DFT results

compound, system, functional, remark, result
polar orthorhombic ZrO2 (space group Pca2₁), (101) film at -1% biaxial strain, GGA-PBEsol, not checked against measurements, "orientationally averaged static dielectric constant, clamped cell 25.5; ε_zz^S (static, z along the film normal) 25.2; tr(ε_∞)/3 5.53; ε_aa(0) at fixed strain, a being the long axis 22.3; strain-clamped static dielectric constant ε_bb 27.3; clamped static relative permittivity along the polar axis c 27.0"
monoclinic (P21/c) ZrO2 with Al on 18.8% of the cation sites and compensating vacancies on 4.69% of the O sites, "stress-free, one quasi-random Zr26Al6O61 cell", r²SCAN+rVV10, -, "orientationally averaged static dielectric constant, clamped cell 19.4; ε_min^S (static, smallest principal value) 17.3; middle principal static relative permittivity at fixed strain 19.8; largest eigenvalue of the static dielectric tensor at fixed strain 21.2"
"vacancy-compensated Al-doped Pca2₁ HfO2, Al on 12.5% of cation sites and vacancies on 3.12% of O sites", "(001) film at 0% biaxial strain, one quasi-random Hf28Al4O62 cell", LDA, not checked against measurements; a more distorted form of the stress-free polar phase is lower, "orientationally averaged static dielectric constant, clamped cell 22.4; ε_zz^S (static, z along the film normal) 25.3; tr(ε_∞)/3 4.91; ε_aa(0) at fixed strain, a being the long axis 18.5; strain-clamped static dielectric constant ε_bb 23.4; clamped static relative permittivity along the polar axis c 25.3"
m-ZrO2 (space group P21/c) with uncompensated oxygen vacancies at 1.56% of oxygen sites, "clamped to the polar phase's (001) plane at +2% biaxial strain, in its own lowest orientation, Zr32O63 cell", r²SCAN, not checked against measurements, "orientationally averaged static dielectric constant, clamped cell 19.9; static relative permittivity perpendicular to the film, strain fixed, long and twofold axes in-plane 22.7; tr(ε_∞)/3 5.02; ε_min^S (static, smallest principal value) 16.7; middle principal static relative permittivity at fixed strain 20.3; largest eigenvalue of the static dielectric tensor at fixed strain 22.7"
rutile TiO2 with 1 Si for Ti in 8 formula units, "(001) film at 0% biaxial strain, space group C2/m, the ideal rutile cell's axes a ≤ b, single domain at 0 K and fixed strain", LDA, the same calculation in r2SCAN+rVV10 missed its lab check; undoped rutile TiO2 comes out much too soft, average static permittivity ⟨ε_s⟩ 94.6; static out-of-plane permittivity 123; static dielectric constant along a 80.6; ε_b(0) 80.6; static permittivity parallel to the c axis 123
polar orthorhombic (Pca21) Hf0.5Zr0.5O2 with Ta on 6.25% of the cation sites and N on 3.12% of the anion sites, "stress-free, one quasi-random Hf15Zr15Ta2O62N2 cell", GGA-PBEsol, -, "orientationally averaged static dielectric constant, clamped cell 24.9; ε_aa(0) at fixed strain, a being the long axis 21.8; strain-clamped static dielectric constant ε_bb 27.4; clamped static relative permittivity along the polar axis c 25.5"
"Hf0.5Zr0.5O2 (polar orthorhombic, Pca2_1) co-doped with Gd on 3.12% and Sc on 3.12% of cation sites, with charge-compensating vacancies on 1.56% of the O sublattice", "stress-free, one quasi-random Hf15Zr15GdScO63 cell", r²SCAN+rVV10, -, "orientationally averaged static dielectric constant, clamped cell 23.4; ε_aa(0) at fixed strain, a being the long axis 20.2; strain-clamped static dielectric constant ε_bb 24.4; clamped static relative permittivity along the polar axis c 25.6"
polar orthorhombic Hf0.5Zr0.5O2 (space group Pca2₁), "(111) film at -1% biaxial strain, one quasi-random Hf16Zr16O64 cell", LDA, not checked against measurements, "orientationally averaged static dielectric constant, clamped cell 22.1; ε_zz^S (static, z along the film normal) 22.8; tr(ε_∞)/3 5.34; ε_aa(0) at fixed strain, a being the long axis 19.6; strain-clamped static dielectric constant ε_bb 24.2; clamped static relative permittivity along the polar axis c 22.5"